Calculated properties

hybrid DFT (HSE06) gives Ba2TaO3N in Immm a calculated bandgap energy of 1.89 eV.
hybrid DFT (HSE06) gives Na2TlMnO4 in P2/m a calculated bandgap energy of 1.98 eV.
hybrid DFT (HSE06) gives Cs3KMn2Cl8 in P-3m1 a calculated bandgap energy of 5.41 eV.
hybrid DFT (HSE06) predicts that NaBaPS4 in P21/m has a calculated bandgap energy of 3.39 eV.